Simulation summary

rev-vdW-DF2 gives the step MoO2Br2* + Al* → MoO2Br* + AlBr* on Mo(321) with a preadsorbed Al coverage of 5.4 nm⁻² (in-plane cell area 1.11 nm²) a d_TS(Mo-Br), breaking bond of 3.47 Å, a Br···Al distance in the TS geometry (bond making) of 2.84 Å, an abs(ν_imag) at the TS, rigid slab of 74 cm-1, a net charge on the adsorbate at the saddle point (Bader partitioning) of -2.91 e and a zero-point energy correction to the forward activation energy of -0.01 eV.